MACE-MPA-0 (machine-learned potential) gives Hf$_2$ZrSnO$_8$ (Pmm2) (remark: without LO-TO splitting) a highest Γ-point phonon frequency of 658 cm-1.

DFT (PBE) predicts that Ni$_2$AuSn (Fm-3m) (remark: without LO-TO splitting) has a highest Γ-point phonon frequency of 184 cm-1.

MACE-MPA-0 (machine-learned potential) gives LuGe$_2$TaO$_6$ (Fm-3m) (remark: without LO-TO splitting) a highest Γ-point phonon frequency of 872 cm-1.

PET-OMat-S (machine-learned potential) predicts that NaCl-type YSb (remark: without LO-TO splitting) has a highest Γ-point phonon frequency of 152 cm-1.

DFT (PBEsol) predicts that ScAlN2 (P3m1) (remark: without LO-TO splitting) has a highest Γ-point phonon frequency of 662 cm-1.

MACE-MPA-0 (machine-learned potential) predicts that InGaNSb (Pmm2) (remark: doubtful: it relaxed to a cell whose proportions differ from the given one's by over 8%; without LO-TO splitting) has a highest Γ-point phonon frequency of 441 cm-1.

PET-MAD-S 1.6 (machine-learned potential) gives a 2D sheet of GeTe (strained +2% along both in-plane axes) (remark: without LO-TO splitting) a highest Γ-point phonon frequency of 202 cm-1.

CHGNet 0.3.0 (machine-learned potential) predicts that HfIn (Pm-3m) (remark: without LO-TO splitting) has a highest Γ-point phonon frequency of 117 cm-1.